{"formula": "cubic Ca6PtO8", "sg": "Fm-3m", "case": "neutral oxygen vacancy (V_O) (6-fold site), supercell size: 30 atoms", "xc": "PBEsol", "remark": "doubtful: the moment doesn't fit the electron count, so bands are partly filled on this k-mesh", "total magnetic moment per cell [μB]": 0.536, "maximum spin magnetic moment on a single atom [μB]": 0.044}
{"formula": "tetragonal Cs2V5O13", "sg": "I4mm", "case": "neutral neon interstitial (Ne_i), supercell size: 40 atoms", "xc": "PBEsol", "remark": "doubtful: the moment doesn't fit the electron count, so bands are partly filled on this k-mesh", "total magnetic moment per cell [μB]": 1.556, "maximum spin magnetic moment on a single atom [μB]": 0.355}
{"formula": "In2MnTeO8", "sg": "Cmmm", "case": "Pb substituting for In, 1 in 4", "xc": "BEEF-vdW", "remark": "doubtful: the cell isn't fully relaxed", "total magnetic moment per cell [μB]": 5.223, "maximum spin magnetic moment on a single atom [μB]": 2.593}
{"formula": "monoclinic ordered Ga0.8Al0.2Sb", "sg": "Cm", "case": "neutral gallium vacancy (V_Ga) (site 3 of 4), supercell size: 30 atoms", "xc": "r2SCAN", "total magnetic moment per cell [μB]": 1, "maximum spin magnetic moment on a single atom [μB]": 0.120}
{"formula": "trigonal RbHgGaF6", "sg": "P312", "case": "neutral fluorine vacancy (V_F), supercell size: 27 atoms", "xc": "r2SCAN+D3(BJ)", "total magnetic moment per cell [μB]": 1, "maximum spin magnetic moment on a single atom [μB]": 0.293}
{"formula": "orthorhombic ordered Mg0.4Cd0.6S0.2Se0.8", "sg": "Imm2", "case": "neutral cadmium vacancy (V_Cd) (next to 1 S and 3 Se), supercell size: 30 atoms", "xc": "r2SCAN+rVV10", "total magnetic moment per cell [μB]": 1.957, "maximum spin magnetic moment on a single atom [μB]": 0.336}
{"formula": "CaSeO4", "sg": "Cmce", "case": "V substituting for Se, 1 in 4", "xc": "PBEsol+U", "total magnetic moment per cell [μB]": 1, "maximum spin magnetic moment on a single atom [μB]": 0.234}
{"formula": "α-PbO2-type MgF2", "case": "substitutional silver on the magnesium site (Ag_Mg), substituted fraction x = 1/8", "xc": "optPBE-vdW", "total magnetic moment per cell [μB]": 0.999, "maximum spin magnetic moment on a single atom [μB]": 0.603}
{"formula": "monoclinic YSc2Ga3N6", "sg": "C2/m", "case": "neutral gallium vacancy (V_Ga) (site 1 of 2), supercell size: 36 atoms", "xc": "r2SCAN", "remark": "doubtful: the moment doesn't fit the electron count, so bands are partly filled on this k-mesh", "total magnetic moment per cell [μB]": 2.755, "maximum spin magnetic moment on a single atom [μB]": 0.379}
{"formula": "CaMo2O4", "sg": "Imma", "case": "W substituting for Mo, 1 in 8", "xc": "LDA+U", "total magnetic moment per cell [μB]": 0.088, "maximum spin magnetic moment on a single atom [μB]": 1.522}
{"formula": "orthorhombic ordered K2CuAs0.5Sb0.5", "sg": "Amm2", "case": "neutral potassium vacancy (V_K) (site 2 of 2), supercell size: 32 atoms", "xc": "r2SCAN+D3(BJ)-ATM", "remark": "doubtful: the moment doesn't fit the electron count, so bands are partly filled on this k-mesh", "total magnetic moment per cell [μB]": 0.506, "maximum spin magnetic moment on a single atom [μB]": 0.034}
{"formula": "triclinic LiTaO3", "sg": "P-1", "case": "substitutional fluorine on the oxygen site (F_O) (site 2 of 3), substituted fraction x = 1/18", "xc": "LDA", "total magnetic moment per cell [μB]": 0.999, "maximum spin magnetic moment on a single atom [μB]": 0.309}
{"formula": "KFeTi2O6", "sg": "C2/c", "case": "S substituting for O (site 3 of 3), 1 in 24", "xc": "PBEsol", "remark": "not the ground state", "total magnetic moment per cell [μB]": 20, "maximum spin magnetic moment on a single atom [μB]": 3.588}
{"formula": "monoclinic SiS2", "sg": "P21/c", "case": "substitutional bismuth on the silicon site (Bi_Si), substituted fraction x = 1/12", "xc": "rVV10", "total magnetic moment per cell [μB]": 1, "maximum spin magnetic moment on a single atom [μB]": 0.187}
{"formula": "chalcopyrite CuBS2", "case": "substitutional zirconium on the copper site (Zr_Cu), substituted fraction x = 1/10", "xc": "PBEsol", "remark": "doubtful: the moment doesn't fit the electron count, so bands are partly filled on this k-mesh", "total magnetic moment per cell [μB]": 2.359, "maximum spin magnetic moment on a single atom [μB]": 0.811}
{"formula": "triclinic FeCl3", "sg": "P1", "case": "substitutional tin on the iron site (Sn_Fe) (site 1 of 2), substituted fraction x = 1/8", "xc": "vdW-DF-C09", "total magnetic moment per cell [μB]": 4, "maximum spin magnetic moment on a single atom [μB]": 3.614}